DFT results

Hf4IrSi8TiZr2 (Pm, no. 6) was studied in optB88-vdW (remark: doubtful: it includes the strain energy of another functional's geometry), where its heat of formation equals -0.65 eV/atom.
A neutral Sn vacancy (site 1 of 2) in Sn3GeO8 (Immm) (24-atom cell) was studied in PBE, where its mean outward relaxation of the nearest neighbours around the defect equals 0.108 Å and its displacement d_max of the most displaced host atom equals 0.413 Å.
Within PBEsol, the (11-20) face of tungsten molybdenum nitride (WMoN2) (P3m1, no. 156) (7.3 Å film) is found to have a surface energy per unit area of 1.59 J/m2.
N substituting for O (3-fold site) in HfO2 (Pca21) (12.5% N) was studied in SCAN, where its total magnetic moment per cell equals 1 μB and its largest local magnetic moment (spin contribution) equals 0.564 μB.
Within GFN1-xTB (tight binding), CGeSi4 (Pm, no. 6) is found to have a volume per atom of 17.9 Å3/atom.
Within r2SCAN, C2FSc3 (P-3m1, no. 164) is found to have a lattice constant a of 3.337 Å and a lattice constant c of 8.232 Å.
A neutral vacant C site (next to 3 Si and 1 Ti) in C2SiTi (P63mc, no. 186) (32-atom cell) was studied in PBEsol, where its mean outward relaxation of the nearest neighbours around the defect equals -0.051 Å and its displacement d_max of the most displaced host atom equals 0.306 Å.
The (100) face of manganese mercury sulfide (Mn2HgS3) (Imm2, no. 44) (4.1 Å film) was studied in PBE, where its ionization energy equals 4.57 eV.
Within PET-MAD-S 1.6+D3(BJ) (machine-learned potential), hafnium titanium sulfide (Hf3TiS8) (P2/m, no. 10) is found to have a heat of formation of -1.82 eV/atom.
Within PBEsol, the (100) face of Na-Pd compound NaPd3 (I4/mmm, no. 139) (5.9 Å film) is found to have a density of states N(E) averaged over approximately EF ± 0.2 eV of 0.868 states/eV per atom.
Within MACE-MPA-0 (machine-learned potential), yttrium scandium tantalum oxide (YScTa2O8) (P1, no. 1) is found to have a ΘD (elastic) of 399.9 K.
Within PBE, O4SiSn(100) surface (Pmn21, no. 31) (7.5 Å film) (remark: doubtful: the cell's symmetry or starting geometry may have kept it from a lower structure) is found to have a surface energy per unit area of 1.34 J/m2.
Within rSCAN, the (0001) surface of hexagonal-diamond Ge (P63/mmc) (13.4 Å film, hydrogen-capped) is found to have an electron affinity (EA) of 4.28 eV.
strontium magnesium selenide (SrMgSe2) (P4/mmm, no. 123) was studied in rev-vdW-DF2, where its computed energy gap equals 0.60 eV.
Within PBE, the (110) face of platinum palladium silicide (PtPdSi) (F-43m, no. 216) (4.1 Å film) is found to have a density of states N(E) averaged over approximately EF ± 0.2 eV of 0.427 states/eV per atom.
Within PBEsol+D3, a neutral Mg vacancy in MgBeZn2S4 (R3m) (32-atom cell) (remark: doubtful: the moment doesn't fit the electron count, so bands are partly filled on this k-mesh) is found to have a total magnetic moment per cell of 0.857 μB and a largest local magnetic moment (spin contribution) of 0.261 μB.